DFT results

With one-shot HSE06 on r2SCAN+rVV10 orbitals and geometries, we obtain for a slab model of the monoclinic Hf₀.₅Zr₀.₅O₂ (011) surface (P21/c, free-standing, 8 cation layers) (alternating planes of hafnium and zirconium, subjected to a biaxial strain of -1.5%, pristine surfaces) (remark: this method missed its lab check; the k-mesh can miss a band edge) an ionization energy from the bulk VBM at the surface with the higher vacuum level of 8.09 eV and a bulk-referenced ionization potential on the side with the lower vacuum level of 7.96 eV.

With HSE06 on r2SCAN+rVV10 geometries, we obtain for a freestanding (100)-oriented HfO₂ thin film 6 cation layers thick, cut from the ferroelectric orthorhombic Pca2_1 phase (polar along c, each face carrying 1 × 2 F in place of 1 O per 25 Å²) (remark: not checked against measurements; the k-mesh can miss a band edge) a VBM depth below the mean vacuum level of the two faces of 9.07 eV, an average electron affinity (EA) of the top and bottom surfaces of 2.92 eV and a calculated E_gap (counting any surface states) of 6.15 eV.

Calculations on a freestanding (101)-oriented ZrO₂ thin film 8 cation layers thick, cut from the ferroelectric orthorhombic Pca2_1 phase (polar axis [001], (1×2) surface cell of 74 Å² with 1 × (F⁻ adsorbed on the P+ surface, F substituted for O on the P− surface)) with r2SCAN+rVV10 (remark: not checked against measurements; the k-mesh can miss a band edge) yield an ionization energy I at the face with positive polarization charge of 6.88 eV, an E_vac − E_VBM at the negative polar surface of 7.00 eV, an EA (positive polar face) of 3.17 eV, a χ (P⁻ surface) of 3.29 eV and a calculated E_gap (counting any surface states) of 3.71 eV.